First-principles data

Calculations on CB electrons in C2H4AgN5O5 in Cc with HSE06 + SOC (remark: The electrons are so heavy that they may hop rather than move in bands, which the calculation assumes) yield a Seebeck coefficient α for a doping density of 1e+18/cm³ at 600 K of -811 uV/K, a Seebeck coefficient α for a doping density of 1e+19/cm³ at 600 K of -613 uV/K, a Seebeck coefficient α for a doping density of 1e+20/cm³ at 600 K of -414 uV/K and a Seebeck coefficient α for a doping density of 1e+21/cm³ at 600 K of -214 uV/K.
Calculations on CB electrons in Be2Si2As3P in C2 with HSE06 + SOC yield a Seebeck coefficient α for a doping density of 1e+18/cm³ at 600 K of -555 uV/K, a Seebeck coefficient α for a doping density of 1e+19/cm³ at 600 K of -360 uV/K, a Seebeck coefficient α for a doping density of 1e+20/cm³ at 600 K of -185 uV/K and a Seebeck coefficient α for a doping density of 1e+21/cm³ at 600 K of -70 uV/K.
With HSE06 + SOC, we obtain for holes in Ta12WO33 in C2 (remark: The holes are so heavy that they may hop rather than move in bands, which the calculation assumes) a Seebeck coefficient α for a doping density of 1e+18/cm³ at 600 K of 723 uV/K, a Seebeck coefficient α for a doping density of 1e+19/cm³ at 600 K of 524 uV/K, a Seebeck coefficient α for a doping density of 1e+20/cm³ at 600 K of 323 uV/K and a Seebeck coefficient α for a doping density of 1e+21/cm³ at 600 K of 91 uV/K.
Calculations on p-type conduction in Ca5GeSe6 in C2/m with r2SCAN + SOC yield a Seebeck coefficient α for a doping density of 1e+18/cm³ at 600 K of 740 uV/K, a Seebeck coefficient α for a doping density of 1e+19/cm³ at 600 K of 541 uV/K, a Seebeck coefficient α for a doping density of 1e+20/cm³ at 600 K of 344 uV/K and a Seebeck coefficient α for a doping density of 1e+21/cm³ at 600 K of 153 uV/K.
With r2SCAN + SOC, we obtain for holes in BaCaSiS4 in P21/m a Seebeck coefficient α for a doping density of 1e+18/cm³ at 600 K of 679 uV/K, a Seebeck coefficient α for a doping density of 1e+19/cm³ at 600 K of 481 uV/K, a Seebeck coefficient α for a doping density of 1e+20/cm³ at 600 K of 286 uV/K and a Seebeck coefficient α for a doping density of 1e+21/cm³ at 600 K of 112 uV/K.
Calculations on p-type conduction in CaGa2As2O7 in R32 with r2SCAN + SOC yield a Seebeck coefficient α for a doping density of 1e+18/cm³ at 600 K of 817 uV/K, a Seebeck coefficient α for a doping density of 1e+19/cm³ at 600 K of 618 uV/K, a Seebeck coefficient α for a doping density of 1e+20/cm³ at 600 K of 420 uV/K and a Seebeck coefficient α for a doping density of 1e+21/cm³ at 600 K of 221 uV/K.
With HSE06 + SOC, we obtain for CB electrons in Rb2SrP2O7 in C2/c a Seebeck coefficient α for a doping density of 1e+18/cm³ at 600 K of -490 uV/K, a Seebeck coefficient α for a doping density of 1e+19/cm³ at 600 K of -295 uV/K and a Seebeck coefficient α for a doping density of 1e+20/cm³ at 600 K of -121 uV/K.
Calculations on p-type conduction in BaSc2Si3O10 in P2_1/m with HSE06 + SOC (remark: The holes are so heavy that they may hop rather than move in bands, which the calculation assumes) yield a Seebeck coefficient α for a doping density of 1e+18/cm³ at 600 K of 776 uV/K, a Seebeck coefficient α for a doping density of 1e+19/cm³ at 600 K of 578 uV/K, a Seebeck coefficient α for a doping density of 1e+20/cm³ at 600 K of 380 uV/K and a Seebeck coefficient α for a doping density of 1e+21/cm³ at 600 K of 185 uV/K.
With r2SCAN + SOC, we obtain for holes in C16H16CdO10S in C2 (remark: The holes are so heavy that they may hop rather than move in bands, which the calculation assumes) a Seebeck coefficient α for a doping density of 1e+18/cm³ at 600 K of 733 uV/K, a Seebeck coefficient α for a doping density of 1e+19/cm³ at 600 K of 534 uV/K, a Seebeck coefficient α for a doping density of 1e+20/cm³ at 600 K of 334 uV/K and a Seebeck coefficient α for a doping density of 1e+21/cm³ at 600 K of 118 uV/K.
With HSE06 + SOC, we obtain for holes in Na2S in Pnma a Seebeck coefficient α for a doping density of 1e+18/cm³ at 600 K of 766 uV/K, a Seebeck coefficient α for a doping density of 1e+19/cm³ at 600 K of 568 uV/K, a Seebeck coefficient α for a doping density of 1e+20/cm³ at 600 K of 374 uV/K and a Seebeck coefficient α for a doping density of 1e+21/cm³ at 600 K of 199 uV/K.
Calculations on CB electrons in CuHg2GaTe4 in I-42m with r2SCAN + SOC (remark: The undoped crystal's own electrons and holes change the coefficient by 10 μV/K or more up to 10¹⁸ per cm³ at 300 K, up to 10¹⁸ at 600 K and up to 10¹⁹ at 900 K, and the second set's often at heavier doping and lower temperature too. Those values hang on the gap, and on giving electrons and holes the same relaxation time. r2SCAN usually makes a gap too narrow) yield a Seebeck coefficient α for a doping density of 1e+18/cm³ at 600 K of -81 uV/K and a Seebeck coefficient α for a doping density of 1e+19/cm³ at 600 K of -81 uV/K.
Calculations on p-type conduction in Ba3Te2S in P-3m1 with r2SCAN + SOC yield a Seebeck coefficient α for a doping density of 1e+18/cm³ at 600 K of 552 uV/K, a Seebeck coefficient α for a doping density of 1e+19/cm³ at 600 K of 357 uV/K, a Seebeck coefficient α for a doping density of 1e+20/cm³ at 600 K of 186 uV/K and a Seebeck coefficient α for a doping density of 1e+21/cm³ at 600 K of 89 uV/K.